First-principles data

[r2SCAN-D4//ωB97X-D3(BJ)] gas-phase dissociative electron attachment e⁻ + GeMeBr → GeMe⁻ + Br (remark: not checked against measurements): thermochemical threshold energy at 0 K = 2.68 eV
[r2SCAN+rVV10] single Zr adatom on a free-standing pristine 1T-HfS2 monolayer (remark: this method missed its lab check; may not be converged): binding energy (at its deepest site, against the free atom, positive if bound) = 4.85 eV, energy relative to the free atom (at the transition state for passing through) = -1.70 eV, energy relative to bulk Zr (at its deepest site) = 1.11 eV, energy relative to bulk Zr (at the transition state for passing through) = 4.26 eV